DFT-r2SCAN predicts that monoclinic Sc4Zr2Si6O19N2 in C2/m has a mass per unit volume of 3.70 g/cm^3 and a crystal binding energy relative to isolated atoms of 6.81 eV/atom.
r2SCAN+U gives monoclinic calcium orthovanadate in C2/c a mass per unit volume of 3.50 g/cm^3 and an E_compound − E_competing phases of -7 meV atom⁻¹. Experimentally, Ca3V2O8 (II, trigonal, R3c) has a density of 3.172 g/cm³.
r2SCAN+rVV10 predicts that Cs5SnBi2P in P21/c has a mass per unit volume of 5.17 g/cm^3, an E_compound − E_competing phases of 19 meV atom⁻¹ and a crystal binding energy relative to isolated atoms of 2.31 eV/atom.
r2SCAN+rVV10 gives pyrite-type iridium ditelluride a mass per unit volume of 10.94 g/cm^3, an E_compound − E_competing phases of 79 meV atom⁻¹, a crystal binding energy relative to isolated atoms of 4.46 eV/atom and a Fermi-level density of states of 0.76 per eV per atom. Measurements on IrTe2 (P-3m1) find a density of 10.3 g/cm³ (X-ray density).
DFT-r2SCAN predicts that triclinic LiAuGe2Cl6 in P1 has a mass per unit volume of 3.32 g/cm^3, an E_compound − E_competing phases of 25 meV atom⁻¹ and a crystal binding energy relative to isolated atoms of 3.13 eV/atom.
r2SCAN+rVV10 gives trigonal PbSnSb2Te2 in P3m1 a mass per unit volume of 7.01 g/cm^3, an E_compound − E_competing phases of 36 meV atom⁻¹ and a crystal binding energy relative to isolated atoms of 3.08 eV/atom.
DFT-r2SCAN gives CuTi6NbN8 in Fm-3m a mass per unit volume of 5.94 g/cm^3, an E_compound − E_competing phases of 158 meV atom⁻¹, a crystal binding energy relative to isolated atoms of 6.31 eV/atom and a Fermi-level density of states of 0.50 per eV per atom.
DFT-r2SCAN gives La6IrO12 in R-3 a mass per unit volume of 6.64 g/cm^3, an E_compound − E_competing phases of -12 meV atom⁻¹ and a crystal binding energy relative to isolated atoms of 6.54 eV/atom.